Si(100)-2×1 with the dangling bond of every dimer atom saturated by one Cl, etch step (*Si)2(*SiCl)SiCl + H2O(g) → (*Si)2SiCl(OH) + *SiHCl (H2O breaking the Si-Si dimer bond), simulation box with 1.18 nm² in-plane area / RPBE//r²SCAN+rVV10 (remark: r2SCAN+rVV10 missed its lab check on barriers) / intrinsic activation barrier (referenced to the adsorbed reactants): 1.51 eV / barrier height relative to the separated reactants: 1.97 eV / backward barrier: 1.34 eV / overall reaction barrier, taken as the greatest climb from any state to one after it: 1.97 eV